Calculated properties

a 3-atom Zn cluster on θ-TaN(0001), with a full layer of NH in the places of the next N, unreacted with the surface
functional: PBEsol
remark: the same calculation in r2SCAN+rVV10 missed its lab check; an idealized termination
energy of the non-flat (heaped or upright) geometry referenced to the flat-lying geometry: 0.20 eV

F-terminated monoclinic HfO2(001) (7.6 bridging F/nm²), Ti atom (bonded to 4 Cl, and to O of the surface) of intact adsorbed TiCl4, surface concentration Γ = 0.95 nm⁻²
functional: r2SCAN on r2SCAN+rVV10 geometries
remark: one of several forms of this termination; the surface is metastable, as it has a lower form; less sure, as electrons probably drifted into a level that the hole pulls down
Bader atomic charge q(Ti) in the core-hole final state, hole charge counted: 1.83 e
adsorbate's uptake of Bader electrons in response to core ionisation (overstates the charge transfer): 0.37

reaction Rh(EtCp)(chd)* → Rh(cyclo[C(CHCH3)CHCHCHCH])(chd)* + H* on Rh(111) precovered with 1.3 (EtCp) per nm², 1.57 nm² cell, chd: 1,3-cyclohexadiene
functional: optB88-vdW//rev-vdW-DF2
remark: the same calculation in rev-vdW-DF2 missed its lab check on clean surfaces' barriers; any barrier to entering the layer is left out
transition-state energy relative to the gas-phase reactant: -0.80 eV

iridium (space group Fm-3m, #225), step edge parallel to [1-12] between (110) terraces, average over 7-fold coordinated Ir atoms (neighbors within 3.25 Å) on the stepped (13 11 -1) surface with 13.3 Å wide terraces and unreconstructed single-layer steps
functional: PBEsol
z − z_bulk (z along the outward normal of the vicinal surface): -0.14 Å
average change from bulk in the lengths of bonds to neighboring atoms: -2.5 %
centre of the occupied d band (εd − EF): -2.97 eV

amorphous In-Ga-Zn oxide (In:Ga:Zn = 1:2:1), O atom (bonded to 1 In and 2 Ga; to 2 In and 2 Ga without the defect; 3.07 Å from the defect) at an O vacancy with one H 2.3 Å away (charge -1; as H on metal; the missing O was bonded to 1 In, 2 Ga and 1 Zn; the metals nearest to the vacant site are Ga at 1.6 Å, In at 1.7 Å, Ga at 2.5 Å, Zn at 2.6 Å and In at 3.7 Å)
functional: HSE06 on r2SCAN geometries
remark: such values missed their lab check; a learned potential made the glass; metals trap two of the electrons, and in HSE06 such forms are almost never as stable as charge +1
¹⁷O QCC (C_Q): 4.35 MHz

polar orthorhombic HfO2 (space group Pca2_1) with 3.12% of the cations replaced by La and 1.56% of the anions replaced by H, unstressed, disorder represented by a single Hf31LaO63H quasirandom cell
functional: r²SCAN
remark: not checked against measurements
VRH bulk modulus: 214 GPa
modulus of rigidity (Hill average): 113 GPa

NH3-for-Se substitution in a suspended 2H-WSe2 monolayer
functional: rev-vdW-DF2
remark: the same atoms are lower as another defect; such values missed their lab check
trap level Et − Ev (0/+1): 0.19 eV
trap depth Ec − Et (0/+1): 1.41 eV
ε(+1/0) vs. vacuum: -5.12 eV
trap level Et − Ev (−1/0): 1.66 eV
trap depth Ec − Et (−1/0): -0.06 eV
ε(0/-1) vs. vacuum: -3.65 eV

uncovered (110) face of tantalum, surface Ta atom (bonded to 10 Ta, and to O of the adsorbate; 0.1 Å above the adsorbate-free surface's top heavy atom; Ta-Ta 2.76 to 3.51 Å, Ta-adsorbate O 2.44 Å) beside intact adsorbed hexafluoroacetylacetone (enol), surface concentration Γ = 0.81 nm⁻²
functional: RPBE ΔSCF on r2SCAN+rVV10 geometries
remark: its lab check passed, but had no case like this
Ta 4f7/2 binding energy (referenced to the Fermi level, calibrated to one measured line): 22.03 eV
Ta 4f7/2 binding energy shift relative to the substrate peak: 0.47 eV

c-boron nitride, Zn at the B position, μ_tot(q = +1) = 2 μB, μ_tot(q = 0) = 1 μB
functional: HISS
remark: this method missed its lab check
trap level Et − Ev (0/+1): 0.25 eV
trap depth Ec − Et (0/+1): 6.40 eV

H interstitial near the Si3N4–Si(111) interface, distance 0.1 Å into a-Si3N4 from interface 2, bonding: 1 N (charge +1), 1 Si (charge -1), EF = VBM of Si, referenced to H2 molecules
functional: HISS
remark: one site in one model; not checked against measurements
formation energy for a defect charge of +1: -0.16 eV
formation energy for a defect charge of 0: 0.53 eV
formation energy for a defect charge of -1: 1.53 eV

HZO (space group Pc, #7), W at the Hf position adjacent to a H interstitial, polar orthorhombic phase, Hf and Zr in alternate (001) planes, charge -1, spin 1, about C1 symmetry, nucleus: W with 1 H at 1.70 Å and 6 O at 2.05 to 2.20 Å, part of the defect and with the most spin
functional: r2SCAN on HSE06 geometries
remark: transition-metal guests' couplings missed their lab check; the orbital term is left out, and may be large; the isotropic part lacks core polarization; in a test radical the isotropic part was over 25% off the all-electron value
b(¹⁸³W) (hyperfine tensor with A∥ = a + 2b): 10.6 MHz

m-zirconia, Ti at the Zr position adjacent to the O self-interstitial, charge +1, spin 1/2, about C1 symmetry, nucleus: Zr with 8 O at 2.10 to 2.37 Å, 2.2 Å from the atom with the most spin
functional: DD-PBE0 on HSE06 geometries
CQ(⁹¹Zr): -38.9 MHz
net spin within the atom's Voronoi cell: -0.012 electrons

crystalline silicon (Fd-3m) doped to 1.5×10²¹ cm⁻³ with substitutional manganese (3.12 atomic percent), without spin-orbit coupling, periodic arrangement of neutral dopant atoms, undoped bulk r2SCAN cell dimensions
functional: LAK on r2SCAN geometries
remark: not checked against measurements; its carriers are neither clearly free nor bound; the valence band edge is ill-defined
calculated mean energy of the majority-spin Mn d level in the gap above the valence band edge: 0.37 eV
calculated bottom edge of the Mn d level (majority spin) in the gap relative to the VBM: 0.14 eV
calculated highest energy of the majority-spin Mn d-like gap state above the top of the valence band: 0.89 eV
occupancy of the majority-spin in-gap Mn d level: 52 %
Mn character of the majority spin in-gap Mn d level: 35 %

bare MgO(100), Ga atom (bonded to 3 C, and to O of the surface) of intact adsorbed GaEt3, coverage 0.71 per nm²
functional: r2SCAN ΔSCF on r2SCAN+rVV10 geometries
remark: not checked against measurements
core-electron binding-energy shift, Ga 2p3/2, relative to Ga bonded to 3 C in GaEt3 gas: -2.08 eV
initial-state part of the Ga 2p3/2 shift (relative to Ga bonded to 3 C in gaseous GaEt3): -1.05 eV
final-state (screening) part of the Ga 2p3/2 shift (relative to Ga bonded to 3 C in gaseous GaEt3): -1.03 eV

cleavage of SiH2I2* into SiHI2* + H* on a tetragonal MoSi2(112) slab terminated by Si and pre-covered by 4.0 PF3 per nm², 1.24 nm² surface supercell
functional: rev-vdW-DF2
remark: this method missed its lab check on clean surfaces' barriers; the surface itself rearranges; the layer rearranges into a lower form than its reference; an adsorbed state may be short-lived; the layer has a lower arrangement that the search missed; the search may have missed a lower arrangement of the layer; only an estimate, as no saddle converged
activation energy of the reverse reaction from the separately adsorbed products: 2.26 eV

purple plague (space group Fm-3m, #225), Cu at the Al position
functional: RPBE on r2SCAN geometries
remark: not checked against measurements
defect formation energy of dissolved Cu, chemical potentials fixed by bulk Cu and bulk Al: 0.76 eV